Calculated properties

SevenNet-0 (machine-learned potential) gives Na substituting for Li (Na_Li) in AgLiCl2 (space group C2/m, monoclinic) (1 in every 8 substituted) an energy of substitution of -0.07 eV.
PBE predicts that P substituting for Se (P_Se) (site 2 of 2) in Zn2Cd2Se3Te (space group Pmm2, orthorhombic) (1 in every 12 substituted) (remark: doubtful) has an energy of substitution of 1.70 eV.
revPBE predicts that P substituting for N (P_N) (site 2 of 3) in NbTiHfN3 (space group C2, monoclinic) (1 in every 15 substituted) (remark: doubtful: it includes the strain energy of another functional's geometry) has an energy of substitution of 3.15 eV.
PBE predicts that Si substituting for P (Si_P) in AlGaNP (space group Pmm2, orthorhombic) (1 in every 8 substituted) has an energy of substitution of 2.29 eV.
rev-vdW-DF2 gives Cr substituting for Mo (Cr_Mo) in ordered W0.5Mo0.5Te2 (space group P-6m2, hexagonal) (1 in every 4 substituted) an energy of substitution of 0.69 eV.
r²SCAN predicts that In substituting for Rh (site 1 of 2) in Rh3IrO8 (space group C2/m) (1 in 6) (remark: doubtful: it includes the strain energy of another functional's geometry) has an energy of substitution of -0.89 eV.
MACE-MPA-0 (machine-learned potential) predicts that Mg substituting for Ti (Mg_Ti) in TiSi (space group Cmmm, orthorhombic) (1 in every 16 substituted) has an energy of substitution of 1.20 eV.
PBEsol gives Ti substituting for Zr (Ti_Zr) in ordered Hf0.5Zr0.5O2 (space group Pc, monoclinic) (1 in every 4 substituted) an energy of substitution of 1.54 eV.
SevenNet-l3i5 (machine-learned potential) predicts that Ga substituting for Cd (Ga_Cd) (next to 1 S and 3 Se) in ordered CdS0.5Se0.5 (space group P3m1, trigonal) (1 in every 18 substituted) has an energy of substitution of -0.17 eV.
rev-vdW-DF2 gives Ta substituting for Nb (Ta_Nb) in WNbS3Te (space group P3m1, trigonal) (1 in every 4 substituted) (remark: doubtful: it includes the strain energy of another functional's geometry) an energy of substitution of 0.09 eV.
PET-OMAD-S (machine-learned potential) predicts that Ga substituting for Pb in PdPb2 (space group I4/mcm) (1 in 16) has an energy of substitution of -0.07 eV.
SevenNet-0 (machine-learned potential) predicts that Ge substituting for Al (Ge_Al) in Al2Ru (space group P4/mmm, tetragonal) (1 in every 16 substituted) has an energy of substitution of 0.24 eV.
PBE gives P substituting for Se (P_Se) (next to 4 Hg) in Zn2HgS2Se (space group P3m1, trigonal) (1 in every 6 substituted) an energy of substitution of 0.80 eV.
PBEsol gives C substituting for N (C_N) (next to 2 In and 4 Sc) in ordered Sc0.8In0.2N (space group C2/m, monoclinic) (1 in every 15 substituted) (remark: doubtful: it includes the strain energy of another functional's geometry) an energy of substitution of 3.88 eV.
PET-OMat-S (machine-learned potential) predicts that Ge substituting for As (Ge_As) (site 1 of 2) in GaLiNa2As2 (space group Cmce, orthorhombic) (1 in every 8 substituted) has an energy of substitution of 1.43 eV.
AM05 gives I substituting for Se in Pb4S3Se (space group Pmmm) (1 in 4) (remark: doubtful: it includes the strain energy of another functional's geometry) an energy of substitution of 0.93 eV.
LDA gives Ga substituting for Si (Ga_Si) (site 1 of 2) in ordered Ge0.5Si2.5N4 (space group I-4, tetragonal) (1 in every 10 substituted) (remark: doubtful: it includes the strain energy of another functional's geometry) an energy of substitution of 3.34 eV.
r²SCAN predicts that Zr substituting for Ti (Zr_Ti) in TiHfC (space group Cmmm, orthorhombic) (1 in every 8 substituted) has an energy of substitution of 0.40 eV.
MACE-MPA-0 (machine-learned potential) gives Cd substituting for Al (Cd_Al) (site 1 of 2) in Al2Ga3InN6 (space group P3m1, trigonal) (1 in every 6 substituted) an energy of substitution of 4.16 eV.
PBE predicts that Au substituting for Pb (Au_Pb) (site 2 of 2) in SnPb3Te4 (space group P4/mmm, tetragonal) (1 in every 12 substituted) (remark: doubtful: it includes the strain energy of another functional's geometry) has an energy of substitution of 1.67 eV.
PBE predicts that Zn substituting for Ga in Al3GaO6 (space group Cm) (1 in 4) has an energy of substitution of 3.02 eV.
MACE-MPA-0 (machine-learned potential) predicts that Cl substituting for B (Cl_B) in YB2C2 (space group C2/m, monoclinic) (1 in every 12 substituted) has an energy of substitution of 4.82 eV.
r²SCAN predicts that Br substituting for Te (Br_Te) (site 2 of 2) in Cd5S2SeTe2 (space group Cm, monoclinic) (1 in every 6 substituted) has an energy of substitution of 0.11 eV.
PET-OMat-S+D3(BJ) (machine-learned potential) gives Y substituting for Sc (Y_Sc) in AlGa2ScN4 (space group P-42m, tetragonal) (1 in every 4 substituted) an energy of substitution of 0.90 eV.